Calculated properties

| formula | symmetry | system | functional | distance between Sb and its closest neighboring atom in the bulk [Å] | Lowdin charge of Sb, bulk [e] |
|---|---|---|---|---|---|
| Au | Fm-3m | Sb on Au's site at the 1/2⟨110⟩ 60° dislocation, Burgers vector 1/2⟨110⟩, line along ⟨110⟩, glide plane (111), one defect per 8.7 Å of line | PBEsol | 2.91 | -0.40 |